* MnAg7AuCu2 (Cm, #8): HISS (remark: doubtful: it includes the strain energy of another functional's geometry) energy of mixing from MnAu8Cu2 and MnAg8Cu2 in the C2/m structure -14.22 meV/atom